{"formula": "Ga2Al2NP3", "sg": "P3m1", "xc": "B3PW91", "calculated bandgap energy [eV]": 1.35}